Formula  Symmetry  Case  Method  Result
S4 Sn1 Te4 W3  P3m1, no. 156  -  r²SCAN+D3(BJ)  ΔH_f -0.3 eV/atom
Hf1 O8 Si2 Sn1  I-4m2, no. 119  -  SevenNet-0 (machine-learned potential)  elastic tensor component C44 83.77 GPa; Hill-averaged Poisson ratio 0.304; longitudinal sound speed in the polycrystalline material 7.338 km/s; v_t (polycrystal) 3.894 km/s; θ_D from the mean sound velocity 581.5 K
S1 Se5 Ti1 Zr2  Cm, no. 8  uniaxial strain ε = -1% along [010]  LDA  density of states within about 0.2 eV of the Fermi energy 0.136 states/eV per atom
Al3 As3 Ga1 Sb1  Pmm2, no. 25  -  GGA-PBEsol  ΔH_f -0.3 eV/atom